Task: estimate the PBEsol result for the (010) surface plane of V₂AlTiC₄ (C2/m) (7.4-Å-thick slab).
Answer: density of states within about 0.2 eV of the Fermi energy 0.416 states/eV per atom

Q: What does SevenNet-0 (machine-learned potential) give for CdGePAs (Cc)?
A: The lowest zone-center optical phonon frequency (negative if imaginary) is 44.06 cm^-1.

Task: estimate the MACE-MPA-0 (machine-learned potential) result for Ni₃Co₃Fe (R3m) (remark: without LO-TO splitting).
Answer: highest Γ-point phonon frequency 260 cm^-1

Q: What does PBEsol give for the (101) surface plane of ZnCo₂Sc₃ (P4/mmm) (5.9-Å-thick slab)?
A: The vacuum work function is 3.49 eV.

Task: estimate the r2SCAN result for the neutral point defect V(Hf) in Ir₉Hf₂Sc (P4/mmm) (24 atoms per supercell).
Answer: avg. 1NN radial relaxation around the defect (+ outward, − inward) -0.096 Å and largest displacement magnitude among host-lattice atoms 0.159 Å

Q: What does HSEsol give for the neutral point defect Zr(Al) in Al₄Cr₂Zr (I4/mmm) (28 atoms per supercell)?
A: The density of states within about 0.4 eV of the Fermi energy is 0.432 states/eV per atom.

Task: estimate the HSE06 result for the (11-20) surface plane of HgNaF₃ (R3c) (8.8-Å-thick slab).
Answer: calculated Eg 3.97 eV

Task: estimate the PBEsol result for Sc₈S₄AsSe₇ (C2) (distant dopant pair) (remark: doubtful: the cell, or its vacuum, may be too small for this result).
Answer: defect–defect interaction energy (negative if attractive) -0.108 eV

Task: estimate the optB88-vdW result for a sheet of CdPb₂O₂Cl₂ (C2/m) (thickness 1 layer).
Answer: electron affinity (EA) 2.86 eV

Q: What does PBEsol+DMFT give for the point defect Zn(Sn) in Sn₂Pt₉Co (P4/mmm) (on 1 of 4 sublattice sites) (remark: not the ground state)?
A: The highest long-lived on-site d-electron moment in the paramagnetic (PM) phase is 1.892 Bohr magnetons and the largest instantaneous d-shell magnetic moment is 2.075 Bohr magnetons.

Q: What does MACE-MPA-0 (machine-learned potential) give for ZnCr₂C (R-3m)?
A: The C44 is 60.38 GPa, the ν (Hill average) is 0.256, the aggregate compressional wave velocity VP is 5.959 km/s, the shear sound speed (polycrystalline) is 3.411 km/s and the θD from elastic constants is 504.0 K.

Q: What does OFR2 give for the point defect Cl(Se) (site 3 of 4) in Cd₅MgSe₄Te₂ (P3m1) (on 1 of 12 sublattice sites) (remark: doubtful: it includes the strain energy of another functional's geometry)?
A: The ΔE_sub is 0.62 eV.

Q: What does SG4 give for Ag₅Ge₂O₆ (P-31m)?
A: The density of states within about 0.4 eV of the Fermi energy is 0.136 states/eV per atom.

Task: estimate the PBEsol result for the point defect Be(Al) (site 3 of 4) in ordered AlP₀.₂₅As₀.₇₅ (Pmn2₁) (on 1 of 16 sublattice sites).
Answer: ΔE_sub 1.44 eV

Q: What does vdW-DF-C09 give for the (110) surface plane of α-BiLi (7.1-Å-thick slab)?
A: The density of states within about 0.2 eV of the Fermi energy is 0.464 states/eV per atom.

Task: estimate the HSE06 result for the (110) surface plane of Al₃Au₄ (I4/mmm) (9.8-Å-thick slab).
Answer: density of states within about 0.2 eV of the Fermi energy 0.274 states/eV per atom

Task: estimate the TM result for a (010) film of KLi2Sb (about 14 Å thick (on the ordered crystal's own axes), with Na for the outermost Li).
Answer: electron affinity (EA) 1.57 eV

Q: What does r2SCAN+D3(BJ) give for Hf3VO8 (C2/m)?
A: The maximum local spin moment is 0.883 Bohr magnetons.

Q: What does r2SCAN+D3(BJ)-ATM+SOC give for the neutral point defect Ge(V) in VTi₂Ge₂ (P4/mbm) (30-atom simulation cell, with respect to the elemental phases)?
A: The ΔEf is 1.81 eV.

Q: What does MS-B86bl give for the point defect Ir(Nb) in CrB-type NbB (on 1 of 14 sublattice sites) (remark: doubtful: it includes the strain energy of another functional's geometry)?
A: The ΔE_sub is 1.91 eV.

Task: estimate the HSE06 result for the point defect Ba(Ca) in fluorite CaF₂ (6.25% Ba-doped).
Answer: a-axis length 5.518 Å, average of the 8 shortest interatomic distances from the doping site 2.571 Å and lattice volume change on a per-atom basis 2.797 %

Q: What does r2SCAN give for the point defect Zn(Pt) (next to 2 In and 10 Pt) in InPt₅ (P-62m) (on 1 of 30 sublattice sites)?
A: The ΔE_sub is -0.99 eV.

Q: What does HSE06 give for the (110) surface plane of SnTi₂Ca₂O₈ (C2/m) (5.3-Å-thick slab)?
A: The ionization potential is 8.04 eV.

Q: What does r2SCAN give for the neutral point defect C(N) in Nb₆C₃N (R3) (40 atoms per supercell)?
A: The density of states within about 0.4 eV of the Fermi energy is 0.425 states/eV per atom.